atomic nitrogen overlayer on ZrSi<sub>2</sub>(021) (Si termination, c < a < b), supercell area of 0.92 nm²
functional: harmonic free energies on optB88-vdW//rev-vdW-DF2
remark: not checked against measurements; rough, and ignores reactions; a lower bound, as no denser layer was counted
equilibrium adsorbate coverage at 200 °C, p(N<sub>2</sub>) = 10 Pa: 18.6 per nm²
equilibrium adsorbate coverage at 300 °C, p(N<sub>2</sub>) = 10 Pa: 18.6 per nm²
equilibrium adsorbate coverage at 400 °C, p(N<sub>2</sub>) = 10 Pa: 18.6 per nm²

CuCl2(001), ligand transfer Cl* + Zn(C2H5)2 → C2H5* + ZnCl(C2H5), which hands C2H5 to a top Cu atom (originally bonded to 4 Cl), 1.67 nm² cell
functional: r2SCAN+rVV10
remark: not checked against measurements; a lower magnetic state may exist; the product has a lower form
reaction energy at infinite separation of both reactants and products: 0.52 eV
desorption energy (E<sub>des</sub>) of the gas-phase product: 1.31 eV

Al<sub>3</sub>Sc (Pm-3m), L12 structure, in shear on (111) along [11-2], other stresses relaxed
functional: PBEsol
remark: the same calculation in r2SCAN missed its lab check
ideal shear strength (ISS) taken as the first peak in true stress: 6.72 GPa

the reaction Al(CH3CH(CH2)CH3)* + H* → Al* + CH3CH(CH3)CH3* on Al-terminated RuAl(100)
functional: r2SCAN+rVV10//rev-vdW-DF2
remark: this method puts whole depositions too far uphill
reaction energy relative to isolated adsorbed species, without coadsorbate interactions: -0.43 eV